Calculated properties

a-InGaZnO$_{4}$ (low density, 5.53 g/cc), Ga atom (bonded to 4 O; 3.76 Å from the defect) at an O vacancy holding one H (charge -1; as H on metal; the missing O was bonded to 1 Ga and 2 Zn; nearest metals Ga at 1.8 Å, Zn at 2.1 Å, Zn at 2.6 Å, In at 2.9 Å and Ga at 3.1 Å); LAK on r2SCAN geometries (remark: such values missed their lab check; a learned potential made the glass; the structure isn't a minimum in HSE06; it may ionize in a larger cell; metals trap two of the electrons, and in HSE06 such forms are almost never as stable as charge +1; includes a lasting rearrangement of the glass); C_Q (e²qQ/h) of ⁷¹Ga: -13.0 MHz
am-Ga$_{2}$O$_{3}$, Ga atom (bonded to 4 O at 1.78 to 1.87 Å), defect-free, quenched sample 4; r2SCAN with semicore states (remark: such values missed their lab check; a learned potential made the glass); C_Q (e²qQ/h) of ⁷¹Ga: -20.8 MHz